Computed values

Within r2SCAN meta-GGA, the (101) surface of TmNi2B2C [I4/mmm] (ending in half a plane of Tm over Ni) is found to have an isotropic part of the surface stress tensor (positive for tension) of 1.2 N/m. The (001) face of Ag2HgSiTe4 [I-42m] (half a plane of Ag termination above 2 Te) was studied in r²SCAN+rVV10, where its isotropic part of the surface stress tensor (positive for tension) equals 0.3 N/m.